rev-vdW-DF2 gives the reaction IrCp(CO)2* → Ir(cyclo[CCHCHCHCH])(CO)2* + H* on Ir(211) precovered with 7.7 O per nm² (1.82 nm² cell) (remark: this method missed its lab check on clean surfaces' barriers; an adsorbed state may be short-lived; further bonds break past the saddle) an activation energy from the adsorbed reactant of 0.65 eV. optB88-vdW//rev-vdW-DF2 predicts that CCCHCHO* → CHCHCC* + O* on Rh(100) (remark: the same calculation in rev-vdW-DF2 missed its lab check) has an activation energy from the adsorbed reactant of 1.17 eV. RPBE//rev-vdW-DF2 predicts that the step Mo(acac)3* → Mo(CH<sub>3</sub>C(O)CC(CH<sub>3</sub>)O)(acac)2* + H* on an Mo(110) slab carrying 9.1 preadsorbed H per nm² (1.75 nm² cell, acac: acetylacetonate) has an activation energy from the adsorbed reactant of 0.67 eV, a transition-state energy relative to the gas-phase reactant of 0.06 eV and an E<sub>TS</sub>(covered) − E<sub>TS</sub>(clean), both relative to the gas phase of 1.42 eV. r2SCAN+rVV10//rev-vdW-DF2 predicts that the surface reaction CH<sub>3</sub>NH(a) → CH<sub>2</sub>NH(a) + H(a) on the Si termination of HfSi(210) (unit cell axes b < c < a) (remark: the same calculation in rev-vdW-DF2 missed its lab check) has an activation energy from the adsorbed reactant of 0.99 eV. RPBE//rev-vdW-DF2 predicts that NH<sub>3</sub>* dissociation to NH<sub>2</sub>* and H* on C54-phase TiSi<sub>2</sub>(131) with mixed Si/Ti termination (indexed with a < b < c) has an activation energy from the adsorbed reactant of 1.12 eV and a transition-state energy relative to the gas-phase reactant of 0.09 eV. r2SCAN+rVV10//rev-vdW-DF2 gives the reaction RuCp2* → Ru(cyclo[CCHCHCHCH])(Cp)* + H* on Ru(0001) precovered with 7.5 CO per nm² (lateral cell area: 1.59 nm²) (remark: the same calculation in rev-vdW-DF2 missed its lab check on clean surfaces' barriers) an activation energy from the adsorbed reactant of 0.46 eV and an E<sub>TS</sub>(covered) − E<sub>TS</sub>(clean), both relative to the gas phase of -0.20 eV. rev-vdW-DF2 gives the SiH<sub>3</sub>-elimination step cyclo[C(CH<sub>2</sub>CH<sub>3</sub>)(SiH<sub>3</sub>)CHCHCHCH]* → (EtCp)* + SiH<sub>3</sub>* on a Ni/Si-terminated NiSi(010) slab (cell axes ordered b < a < c) (remark: this method missed its lab check) an activation energy from the adsorbed reactant of 1.33 eV and a transition-state energy relative to the gas-phase reactant of -1.39 eV. r2SCAN+rVV10//rev-vdW-DF2 predicts that the reaction Ni(tmeda)Cl2* → Ni(CH3N(CH2)CH2CH2N(CH3)CH3)Cl2* + H* on Al-terminated Ni2Al3(10-11) (tmeda: tetramethylethylenediamine) (remark: the same calculation in rev-vdW-DF2 missed its lab check; may be bound too weakly, as this method favours another spin; it probably has a faster way to split) has an activation energy from the adsorbed reactant of 1.41 eV and a transition-state energy relative to the gas-phase reactant of -3.06 eV. r2SCAN+rVV10//rev-vdW-DF2 gives the reaction Al(C2H5)3* → Al(C2H5)2* + C2H5* on Al-terminated RuAl(100) precovered with 2.5 acac per nm² (1.61 nm² cell, acac: acetylacetonate) (remark: the same calculation in rev-vdW-DF2 missed its lab check on clean surfaces' barriers) an activation energy from the adsorbed reactant of 1.30 eV and a transition-state energy relative to the gas-phase reactant of -0.16 eV. rev-vdW-DF2 predicts that the surface step Al(CH<sub>3</sub>)<sub>2</sub>Cl(ads) → Al(CH<sub>3</sub>)Cl(ads) + CH<sub>3</sub>(ads) on Al/Ni-terminated NiAl(110) with a preadsorbed Cp coverage of 3.7 nm⁻² (lateral cell area: 1.64 nm²) (remark: this method missed its lab check on clean surfaces' barriers) has an activation energy from the adsorbed reactant of 0.99 eV and a transition-state energy relative to the gas-phase reactant of 0.27 eV. RPBE//rev-vdW-DF2 gives *Nb(CH<sub>3</sub>)<sub>3</sub>Cl<sub>2</sub> decomposition to *Nb(CH<sub>3</sub>)<sub>2</sub>Cl<sub>2</sub> + *CH<sub>3</sub> over the Si-terminated (10-12) facet of NbSi<sub>2</sub> already covered by 5.2 I adatoms per nm² (lateral cell area: 1.53 nm²) (remark: the layer rearranges into a higher form than its reference, and a lower one may exist; the reactant is unbound in this method, so this means little) an activation energy from the adsorbed reactant of 4.10 eV. rev-vdW-DF2 gives the reaction Cu(hfac)(vtms)* → Cu(CF3C(O)CC(CF3)O)(vtms)* + H* on Al-terminated θ-CuAl2(001) precovered with 21.9 Cu per nm² (1.83 nm² cell, hfac: hexafluoroacetylacetonate, vtms: vinyltrimethylsilane, SiC5H12) (remark: this method missed its lab check on clean surfaces' barriers; the surface itself rearranges; the layer rearranges into a lower form than its reference; it may split as it lands; counts from the reactant's rearranged layer; the top may be too high, as its layer is in a higher form than the reactant's; the layer is metastable) an activation energy from the adsorbed reactant of 1.71 eV.